Calculated properties

## La-Ag-Ga compound LaAgGa in #194
r2SCAN meta-GGA results
V/N: 24.2 Å^3/atom

## Pd-In compound Pd4In3 in #139
MACE-MPA-0 (machine-learned potential) results
lowest zone-centre optic mode frequency (negative when imaginary): 52.31 cm-1

## ZrTi3Si3Ge in #6, +5.4% shear, axes [100] and [010]
r2SCAN meta-GGA results
DOS near E_F (about ±0.2 eV): 0.370 states/eV per atom
E(ε) − E(0): 11.76 meV/atom
τ: 4.371 GPa

## ZnGeSb in P-3m1
LAK results
calculated band gap: 0.00 eV

## Ba2ScBiO6 in R-3
TPSS results
remark: doubtful
orientationally averaged effective hole mass (harmonic average): 1.360 m₀

## C5FeO5 in #15
CAM-B3LYP results
calculated E_g (direct): 8.084 eV

## strontium rhodium phosphide Sr4Rh3P in #25
r2SCAN meta-GGA results
θ_D from the mean sound velocity: 212.9 K

## Ti-Fe-Ni-Zn compound TiFeNiZn in #216, keeping the TiFeNiAl lattice
PET-OMat-S (machine-learned potential) results
speed of sound (longitudinal, polycrystalline): 5.818 km s⁻¹
transverse sound velocity v_t of the polycrystalline aggregate: 3.126 km s⁻¹
θ_D from the mean sound velocity: 447.5 K